RPBE at r2SCAN's lattice gives N_O–Hf_Al in rhombohedral AlLaO₃ (charge 0, C1 symmetry, local vibrational mode: the only one found about its light atoms, an asymmetric Al-N-Hf stretch) (remark: its lab check passed, but had no case like this; the structure changed as it relaxed) a harmonic frequency ω of 957 cm-1.
transition-state theory on rev-vdW-DF2//r2SCAN+rVV10 gives the reaction GeCl3* → GeCl2* + Cl* (decomposition of an adsorbed fragment; the group's Cl moves to a surface Ge atom that is two bonds from its site, and its Ge atom bonds to a surface Ge atom that is two bonds from its site) at the two atoms of one dimer (Ge-GeCl3 and Ge-Cl) on clean Ge(001)-(2×1) apart from the reaction site (periodic surface cell, 2.56 nm²) (remark: r2SCAN+rVV10 missed its lab check on barriers; a higher saddle may lie on the way; a state with two lone dangling bonds may have a lower, spin-polarized form; other bonds change too) a log10 of k in 1/s for the activated step at a temperature of 300 °C of 7.6, a log10 of k in 1/s for the activated step at a temperature of 400 °C of 8.5 and a log10 of k in 1/s for the activated step at a temperature of 500 °C of 9.1.
HSE06 on r2SCAN+rVV10 geometries predicts that a bilayer of H-WSTe (S-W-Te from the bottom) in AbA CbC stacking (registry given bottom first, anions in caps) (remark: not checked against measurements) has an absolute Γ-point VBM position (referenced to the vacuum above) of -3.267 eV, a layer-resolved VBM weight (layer 1, numbered bottom to top) of 98 %, a layer-resolved VBM weight (layer 2, numbered bottom to top) of 2 %, a conduction band minimum at K relative to the top vacuum level of -2.913 eV, a fraction of the CBM probability density in layer 1 from the bottom of 0.00 % and a fraction of the CBM probability density in layer 2 from the bottom of 100 %.
r2SCAN+rVV10//rev-vdW-DF2 gives the decomposition of SiI₃N(CH₃)₂* into N(CH₃)₂* + SiI₃* on the Si-terminated (021) facet of TiSi₂ in the C49 structure (cell axes a < c < b) (remark: not checked against measurements; the surface itself rearranges; an adsorbate has partly split) a reaction energy E_rxn, non-interacting separate adsorbates of -1.43 eV.
optB88-vdW//rev-vdW-DF2 predicts that the reaction CH2N* → HCN* + H* on Ru/Si-terminated CsCl-type RuSi(110) precovered with 14.4 Si per nm² (0.97 nm² cell) (remark: the same calculation in rev-vdW-DF2 missed its lab check on clean surfaces' barriers) has an Ea from the adsorbed reactant of 1.89 eV and a change in apparent activation energy relative to the clean surface, both measured from the gas phase of -0.18 eV.
HSE06 predicts that Sc_Al–Be_Al in AlN (charge +1, spin 1, about C1 symmetry, nucleus: Al with 4 N at 1.85 to 1.94 Å, 3.81 Å from the atom with the most spin) has a ²⁷Al CQ of 8.07 MHz, an EFG asymmetry (Vxx − Vyy)/Vzz of 0.55, a Voronoi atomic spin population ρ of -0.002 electrons, a l = 0 projected spin population in the atom's PAW sphere of -0.003 electrons, a p contribution to the site's PAW-sphere spin magnetisation of -0.003 electrons and an atomic d spin population ρd (PAW sphere) of 0.004 electrons.
optB88-vdW//rev-vdW-DF2 gives Co(CO)₃(NO)* → Co(CO)₂(NO)* + CO* on the Co/Si-terminated CoSi(100) surface with 20.5 preadsorbed Co atoms/nm² (cell cross-section 1.17 nm^2) (remark: the same calculation in rev-vdW-DF2 missed its lab check on clean surfaces' barriers; an adsorbed state may be short-lived; it may split as it lands) an Ea from the adsorbed reactant of 0.08 eV.
RPBE on rescaled rev-vdW-DF2 geometries gives one Nb atom replacing one Si atom 4.5 Å under the Si-terminated (011) face of IrSi (indexed with b < a < c) (remark: the same calculation in rev-vdW-DF2 missed its lab check on pure metals; a whole plane shifted sideways, so it may depend on the slab's size) a formation energy of substitutional Nb on the Si site (referenced to the elemental solids) of 1.09 eV.
PBE0-D3(BJ)//ωB97X-D3(BJ) predicts that the protonolysis reaction WOClI₃(g) + HI(g) → WOI₄(g) + HCl(g) (remark: the same calculation in ωB97M-V missed its lab check on activation energies) has an enthalpic barrier at 298 K from infinitely separated reactants along the singlet reaction path of 29.8 kJ/mol.
HSE06 ΔSCF on r2SCAN+rVV10 geometries predicts that a C atom (bonded to 2 H, N and C; one of 2 alike) of intact adsorbed SiH3(NEt2) on hydroxylated monoclinic HfO₂(1̄11) surface (2.3 terminal OH/nm², 2.3 bridging OH/nm²) (surface concentration Γ = 0.76 nm⁻²) (remark: not checked against measurements) has a core-level C 1s binding-energy shift (relative to C bonded to 2 H, N and C in gaseous SiH3(NEt2)) of -1.56 eV.
RPBE predicts that Ag solute at the coincidence interface between Ru(0001) and Ti(0001) (solute coverage 1 atom per 1.01 nm², 16:13 coincidence cell, 13.9° rotation, Ti strained 2.2% and 2.2%) (remark: not checked against measurements; an idealized interface, with no sites tried inside the Ti; a lower structure may exist) has an E_seg at the most favorable segregation site, relative to a substitutional site in bulk Ru (negative if bound) of -0.75 eV.
HSE06 on r2SCAN+rVV10 geometries gives monoclinic (P21/c) Hf0.5Zr0.5O2 with Ba on 3.12% of the cation sites and compensating vacancies on 1.56% of the O sites (clamped to the polar phase's (001) plane at +2% biaxial strain, in its own lowest orientation, one quasi-random Zr16Hf15BaO63 cell) (remark: not checked against measurements) a ΔE vs. polar Pca21 film of -73.4 meV per formula unit.